RPA+ on HSE06's orbitals run on Y3Al5O12, Cu migration by the interstitial mechanism, garnet, charge +2, unpaired electrons: 1 (remark: this method missed its lab check) finished: migration energy barrier in the [1 -1 -1] direction = 0.52 eV
r2SCAN run on (110) Ir5CrMg2B2 surface in P4/mbm, tetragonal, terminated by half a plane of Cr over MgIr2 finished: work function Φ = 4.31 eV
r2SCAN run on hafnon (HfSiO4), complex formed by B substituting for Si and La substituting for Hf finished: lowest energy found relative to the nearest-neighbour configuration for defects 4.65 Å apart in charge state -2 = 0.13 eV
HSE06 run on c-In2O3, complex formed by Mg substituting for In and Mo substituting for In (remark: the host may rearrange around Mg_In(+1)) finished: Eb for Fermi level at the host's own trapped hole's level (> 0 is attractive) = 0.33 eV
r2SCAN+rVV10 run on (201) Zr2SeS3 surface in C2/m, monoclinic, terminated by S over S, Zr, S and Zr finished: specific surface energy = 0.35 J/m²
r2SCAN run on (111) C15b Ni4MgCa surface, terminated by half a plane of Ni over Ca and, on the other side, terminated by half a plane of Ni over Mg finished: γ_avg = 1.51 J/m², average tensile surface stress (τ11 + τ22)/2 = 2.3 N/m
r2SCAN+rVV10 with HSE06 band edges run on defect chalcopyrite Al2CdTe4 in I-4, tetragonal, vacant Al site, Wyckoff site 2b, x = 0, y = 0, z = 0.5, growth conditions minimizing the defect formation energy (remark: further charges may be stable) finished: formation energy with the Fermi level at midgap = 1.58 eV
r2SCAN run on (0001) CsPbCO3F surface in P-6m2, hexagonal, terminated by PbCO3 over CsF, from the bulk band edges finished: ionization energy = 6.23 eV
r2SCAN with HSE06 band edges run on CaF2 in Fm-3m, cubic, H interstitial, at the allowed chemical potentials that minimize its formation energy finished: formation energy (charge +1, Fermi level at VBM) = -2.76 eV, formation energy (charge 0, Fermi level at VBM) = 3.21 eV, formation energy (charge -1, Fermi level at VBM) = 8.95 eV
r2SCAN run on CuScxGa1−xO2 (x = 0.233) in R-3m, rhombohedral, random mixed crystal finished: mean Sc–O NN distance = 2.10 Å, mean Ga–O NN distance = 2.00 Å
r2SCAN with HSE06 band edges run on BeCN2 in I-42d, tetragonal, Si substituting for N, assuming phase equilibrium with the bulk decomposition products finished: formation energy (charge +3, Fermi level at VBM) = 2.40 eV, formation energy (charge +2, Fermi level at VBM) = 4.50 eV, formation energy (charge 0, Fermi level at VBM) = 9.28 eV, formation energy (charge -1, Fermi level at VBM) = 13.20 eV
r2SCAN+rVV10 with HSE06 band edges run on GeS2 in P4_2/nmc, tetragonal, S on the Ge site finished: ε(2-/-) − Ev = 1.66 eV, Ec − ε(2-/-) = 0.61 eV